crystal & space group & system & method & remark & (0/−) charge transition level above the VBM [eV] & (0/−) charge transition level below the CBM [eV] & (−/2−) charge transition level above the VBM [eV] & (−/2−) charge transition level below the CBM [eV] & (2−/3−) charge transition level above the VBM [eV] & (2−/3−) charge transition level below the CBM [eV] \\
\hline
GaCd2AgS4 & I-42m & vacant Ga site (Va_Ga) & r²SCAN with HSE06 band edges & further charges may be stable & 1.05 & 1.05 & 1.72 & 0.38 & 1.74 & 0.36 \\